Simulation summary

tetragonal Mg₂NF(001) slab (I4₁/amd, #141), 7.5 Å slab by r2SCAN -> ionization energy 4.14 eV
triclinic Sr₈SiGe₃O₁₆ (P1, #1) by HSE06 -> mean nearest-neighbour (NN) distance of germanium for a coordination number of 4 1.753 Å
trigonal TiTaC (P3m1, #156), neutral antisite Ti on the Ta sublattice, 27 atoms/cell by r2SCAN -> mean radial shift ⟨Δr⟩ of the defect's first neighbours (negative if inward) 0.000 Å, max. displacement of host atoms 0.023 Å
tetragonal Pd₃Au₁₂In (P4/mmm, #123), neutral Au self-interstitial, 32-atom cell, μ_i = μ_i(pure element) by PBEsol -> defect formation energy 3.85 eV
monoclinic TeS₂ (C2, #5), isolated sheet, 2-layer stack by rev-vdW-DF2 -> cleavage energy 0.36 J m-2
tetragonal Ta₄RhCo (P4/mcc, #124) by LDA -> DOS near E_F (about ±0.4 eV) 0.872 states/eV per atom
tetragonal LaRhP(110) slab (I4₁md, #109), 4.3 Å slab by r2SCAN -> specific surface energy 1.15 J m-2
orthorhombic Ga₄P₃As (P222₁, #17), Ge dopant on an As site, 1 of 4 replaced by r2SCAN+D3(BJ) (remark: doubtful) -> total magnetic moment per cell 0.222 μB, largest on-site spin moment 0.053 μB